* Re2Pt2Se5Te3 (space group No. 156): DFT (LDA) density of states within about 0.4 eV of the Fermi level 0.688 states/eV per atom, spin polarisation near the Fermi level 7.84 %
* La4Bi3Te (space group P2/c), +1% biaxial strain in the (100) plane: DFT-PBEsol density of states within about 0.4 eV of the Fermi level 0.369 states/eV per atom, energy relative to the unstrained cell 1.542 meV/atom, mean in-plane stress, positive in tension 0.704 GPa
* Ti5Cu6Al (space group No. 71), +1.6% isotropic strain within the (010) plane: DFT-PBEsol density of states within about 0.4 eV of the Fermi level 0.944 states/eV per atom, spin polarisation near the Fermi level 7.86 %, largest spin moment on one atom 0.744 μB, energy relative to the unstrained cell 2.318 meV/atom, mean in-plane stress, positive in tension 1.579 GPa
* MnW3Co8 (space group No. 115), in the NbW3Co8 lattice: HSE12 density of states within about 0.4 eV of the Fermi level 0.265 states/eV per atom, spin polarisation near the Fermi level -23.82 %, largest spin moment on one atom 4.138 μB
* UPd2Pb2 (space group No. 139): PBEsol+SOC density of states within about 0.4 eV of the Fermi level 1.686 states/eV per atom, largest spin moment on one atom 2.230 μB, largest orbital moment on one atom, in size 3.665 μB
* Nb4WB6 (space group No. 65): DFT-PBEsol density of states within about 0.4 eV of the Fermi level 0.319 states/eV per atom
* NbPtAg3Pd (space group Pm), Pm order: LAK density of states within about 0.4 eV of the Fermi level 0.603 states/eV per atom
* Mn3IrRhSe8 (space group No. 8): vdW-DF (remark: not the ground state) density of states within about 0.4 eV of the Fermi level 0.357 states/eV per atom, spin polarisation near the Fermi level 8.46 %, largest spin moment on one atom 4.187 μB